Calculations on NbPtS2Se2 (space group P-3m1) with rVV10 (remark: without LO-TO splitting) yield a highest phonon wavenumber at q = 0 (without LO–TO splitting) of 339 cm-1.
Calculations on LaYMn2Co2As4 (space group C222) (on the lattice of LaYMn2Co2P4) with DFT-r2SCAN (remark: without LO-TO splitting) yield a highest phonon wavenumber at q = 0 (without LO–TO splitting) of 383 cm-1.
With DFT-r2SCAN, we obtain for gamma′-trinickel aluminide (under biaxial strain of +2.4% in the (110) plane) (remark: without LO-TO splitting) a highest phonon wavenumber at q = 0 (without LO–TO splitting) of 342 cm-1.
With PBE0, we obtain for K2NiF4-type calcium orthosilicate (under biaxial strain of +1% in the (100) plane) (remark: without LO-TO splitting) a highest phonon wavenumber at q = 0 (without LO–TO splitting) of 761 cm-1.